Computed values

PBEsol run on Sc2O3 in R3m, +1.2% uniaxial strain along [11-20] finished: lattice parameter a = 3.379 angstrom, c lattice constant = 18.18 angstrom, D_calc = 3.786 g/cm^3, mean nearest-neighbour (NN) spacing = 2.040 angstrom, shortest bond length from Sc to its first coordination sphere = 1.968 angstrom, longest Sc bond length in the first coordination shell = 2.259 angstrom; vs expt.: unstrained Sc2O3 (Ia-3): density 3.88 g/cm³